Task: estimate the DFT (PBEsol) result for Sr$_2$BiSbO$_6$ [R-3, rhombohedral].
Answer: orientationally averaged effective hole mass (harmonic average) 1.187 mₑ, G$_{VRH}$ 41.71 GPa, Young's modulus (Voigt–Reuss–Hill average) 112.5 GPa, largest normal-mode wavenumber at the simulation cell's Brillouin-zone center 654.9 1/cm, Poisson's ratio (Voigt–Reuss–Hill average) 0.349 and longitudinal sound velocity v$_l$ (polycrystalline) 5.151 km/s

Q: What does r2SCANh give for wurtzite GaN [P6$_3$mc, hexagonal]?
A: The theoretical smallest direct gap is 3.036 eV.
Measurements on GaN (P63mc) find a band gap of 3.4 eV (bulk).

Q: What does DFT (PBEsol) give for ordered PbS$_{0.2}$Se$_{0.8}$ [C2/m, monoclinic]?
A: The theoretical smallest direct gap is 0.175 eV.

Q: What does hybrid DFT (HSE06) give for FeB [Cmcm, orthorhombic] (+2.4% biaxial strain in the (001) plane) (remark: doubtful: the cells may be in different spin or electronic states, so their differences needn't come from the stated change; without LO-TO splitting)?
A: The ω$_{max}$(Γ) is 915 1/cm.

Task: estimate the PET-OMAD-S+D3(BJ) (machine-learned potential) result for MgGa2SnN4 [I-42m].
Answer: V/N 12 Å3/atom

Task: estimate the PET-MAD-S 1.6+D3(BJ) (machine-learned potential) result for ordered Hg$_{0.5}$Zn$_{0.5}$Se [P-4m2, tetragonal].
Answer: V/N 26 Å3/atom

Task: estimate the SevenNet-0 (machine-learned potential) result for AlLa3Y2 [P4/mmm] (remark: without LO-TO splitting).
Answer: ω$_{max}$(Γ) 192 1/cm

Q: What does DFT (r2SCAN) give for CaCdSi2N4 [I-4] (on the lattice of CaZnSi2N4) (remark: doubtful)?
A: The birefringence Δn (n$_e$ − n$_o$) is -0.045.